cubic perovskite ZrBaO3, (110) in-plane biaxial strain of +1.6% / PBE / min. optical phonon freq. at Γ (imag. as negative) 57.75 cm⁻¹ / average ε_∞ 4.878 / n_avg (long-wavelength limit, mean over directions) 2.208; vs measured: unstrained ZrBaO3 (Pm-3m): electronic permittivity 4